First-principles data

We ran r2SCAN-D4//ωB97X-D3(BJ) on dissociative electron attachment to gas-phase CH2SH yielding H⁻ and HSCH (parent molecule: sulfanylmethyl radical) (remark: not checked against measurements) and found that its 0 K thermochemical limit for the reaction is 3.24 eV.